Simulation summary

Within PBE, Al5 In1 N6(010) [C2/m, No. 12] (thickness t = 4.4 Å) is found to have a vacuum work function of 4.47 eV. B1 ScS(110) (thickness t = 5.5 Å) was studied in optB86b-vdW, where its vacuum work function equals 3.14 eV. Within PBE, C1 N2 Nb1 Ta2(010) [Amm2, No. 38] (thickness t = 9.2 Å) is found to have a vacuum work function of 4.51 eV. A nanosheet of Cr1 S3 Sb1 [P3m1, No. 156] (1L) was studied in rev-vdW-DF2 (remark: doubtful), where its vacuum work function equals 5.24 eV.